Simulation summary

r2SCAN+rVV10 gives the band of the bend of OH bonded to Hf and Zr (the lower in wavenumber of 2 such; one mode per cell) at the reacting site after the step Hf-O-H* + Zr(NMe2)4 → Hf-O-Zr(NMe2)3* + HNMe2 (earlier: HfCl4 binds at O-H and loses Cl as HCl, then H2O replaces the grafted group's Cl with OH, releasing HCl (three times)) on hydroxylated α-cristobalite SiO2(101) (single silanols, 4.9 OH/nm²) (1.6 nm² cell) (remark: such values missed their lab check in r2SCAN+rVV10; the product may have lower forms) a harmonic normal-mode frequency of 476 1/cm and a ν̃_harm with H replaced by ²H of 372 1/cm.